Calculated properties

r2SCAN meta-GGA predicts that Ta_i in amorphous Ni₅₀Zr₅₀ (initially placed in the largest voids and relaxed, averaged over sites) (remark: this method missed its lab check; a learned potential made the glass; single hops understate the barrier to diffusion) has a lowest hopping barrier (single jump) of 1.35 eV.
r2SCAN meta-GGA predicts that La_i in amorphous Cu₅₀Zr₅₀ (initially placed in the largest voids and relaxed, averaged over sites) (remark: this method missed its lab check; a learned potential made the glass; single hops understate the barrier to diffusion) has a lowest hopping barrier (single jump) of 1.43 eV.
PBEsol on r2SCAN geometries predicts that Zn_i in amorphous Ru₅₀Ta₅₀ (initially placed in the largest voids and relaxed, averaged over sites) (remark: the same calculation in r2SCAN missed its lab check; a learned potential made the glass; some hops end in hardly any well; single hops understate the barrier to diffusion) has a lowest hopping barrier (single jump) of 1.25 eV.
RPBE on r2SCAN geometries gives Pt_i in amorphous Ru₃₇Ta₃₇N₂₆ (initially placed in the largest voids and relaxed, averaged over sites) (remark: the same calculation in r2SCAN missed its lab check; a learned potential made the glass; single hops understate the barrier to diffusion) a lowest hopping barrier (single jump) of 1.58 eV and a dissolution energy at the saddle point of the lowest-barrier hop, relative to bulk Pt of 1.87 eV.
RPBE on r2SCAN geometries predicts that B_i in amorphous TaC (initially placed in the largest voids and relaxed, averaged over sites) (remark: the same calculation in r2SCAN missed its lab check; a learned potential made the glass; the glass settled further at some sites; single hops understate the barrier to diffusion) has a lowest hopping barrier (single jump) of 0.79 eV and a dissolution energy at the saddle point of the lowest-barrier hop, relative to bulk B of 0.98 eV.
RPBE on r2SCAN geometries predicts that Li_i in amorphous Ta₄₀W₃₅Si₂₅ (initially placed in the largest voids and relaxed, averaged over sites) (remark: the same calculation in r2SCAN missed its lab check; a learned potential made the glass; other atoms move most in some hops; the glass settled further at some sites; single hops understate the barrier to diffusion) has a lowest hopping barrier (single jump) of 1.07 eV and a dissolution energy at the saddle point of the lowest-barrier hop, relative to bulk Li of 1.93 eV.
r2SCAN meta-GGA gives Y_i in amorphous ZrB₂ (initially placed in the largest voids and relaxed, averaged over sites) (remark: this method missed its lab check; a learned potential made the glass; the glass settled further at some sites; single hops understate the barrier to diffusion) a lowest hopping barrier (single jump) of 2.51 eV and a dissolution energy at the saddle point of the lowest-barrier hop, relative to bulk Y of 3.93 eV.
PBEsol on r2SCAN geometries predicts that Pt_i in amorphous TiSi (initially placed in the largest voids and relaxed, averaged over sites) (remark: the same calculation in r2SCAN missed its lab check; a learned potential made the glass; single hops understate the barrier to diffusion) has a lowest hopping barrier (single jump) of 1.42 eV and a dissolution energy at the saddle point of the lowest-barrier hop, relative to bulk Pt of 0.18 eV.
RPBE on r2SCAN geometries predicts that an extra Zn atom in amorphous W39Si23N38 (relaxed from the largest voids, mean over sites) (remark: the same calculation in r2SCAN missed its lab check; a learned potential made the glass; the glass settled further at some sites; single hops understate the barrier to diffusion) has a lowest hopping barrier (single jump) of 1.28 eV.
r2SCAN meta-GGA predicts that Zn_i in amorphous Ru₃₇Ta₃₇N₂₆ (initially placed in the largest voids and relaxed, averaged over sites) (remark: this method missed its lab check; a learned potential made the glass; single hops understate the barrier to diffusion) has a lowest hopping barrier (single jump) of 0.99 eV and a dissolution energy at the saddle point of the lowest-barrier hop, relative to bulk Zn of 2.16 eV.
PBEsol on r2SCAN geometries predicts that Re_i in amorphous Ru₅₀Ti₅₀ (initially placed in the largest voids and relaxed, averaged over sites) (remark: the same calculation in r2SCAN missed its lab check; a learned potential made the glass; other atoms move most in some hops; single hops understate the barrier to diffusion) has a lowest hopping barrier (single jump) of 1.09 eV.
RPBE on r2SCAN geometries predicts that vanadium interstitial in amorphous Mo₂C (initially placed in the largest voids and relaxed, averaged over sites) (remark: the same calculation in r2SCAN missed its lab check; a learned potential made the glass; single hops understate the barrier to diffusion) has a lowest hopping barrier (single jump) of 2.00 eV and a dissolution energy at the saddle point of the lowest-barrier hop, relative to bulk V of 2.08 eV.
RPBE on r2SCAN geometries predicts that Ti_i in amorphous Ti₃₈B₂₅N₃₇ (initially placed in the largest voids and relaxed, averaged over sites) (remark: the same calculation in r2SCAN missed its lab check; a learned potential made the glass; other atoms move most in some hops; the glass settled further at some sites; single hops understate the barrier to diffusion) has a lowest hopping barrier (single jump) of 2.10 eV and a dissolution energy at the saddle point of the lowest-barrier hop, relative to bulk Ti of 0.69 eV.